We ran r²SCAN+rVV10 on Mo adatom at a close-packed Ir(100) step and found that its dNN(Ir) at the step foot is 2.47 Å, its Bader net atomic charge at the bottom of the step is 0.98 e and its size of the Hirshfeld local spin moment at the step foot is 0.00 μ_B.